Simulation summary

Q: What does r2SCAN+rVV10 shifted to the HSE06 gap give for orthorhombic Sr₃ScP₃ (Pnma)?
A: The refractive index at 589 nm (along a) is 3.29, the refractive index at 589 nm (along b) is 3.26 and the refractive index at 589 nm (along c) is 3.47.

Task: estimate the r2SCAN+rVV10 shifted to the HSE06 gap result for triclinic C₁₅H₁₃ClNO₂PSe (P1̄).
Answer: refractive index at 589 nm (at 48° from b) 1.81, refractive index at 589 nm (at 26° from a) 1.86 and refractive index at 589 nm (at 36° from c) 1.95